* V2Ir3Si (P4/mmm): LDA calculated band gap 0.00 eV
* Ti2Cr3Mo (R-3m): r²SCAN calculated band gap 0.00 eV
* MgAs2 (I4122): PBEsol calculated band gap 0.72 eV
* NiAl3 (C2/m), +1% uniaxial strain along [100]: r²SCAN calculated band gap 0.00 eV; vs expt.: unstrained NiAl3 (Pnma): band gap = 0 eV (metallic, no gap)